{"compound": "SnGe", "space_group": "P63mc", "method": "GFN1-xTB (tight binding)", "volume [Å³/atom]": 28.3}
{"compound": "MgCd₂Hg₂Se₅", "space_group": "#160", "method": "LC-ωPBE", "remark": "doubtful: differences from other cells or methods may come from unequal k-meshes, smearings or other settings", "calculated band gap [eV]": 6.32}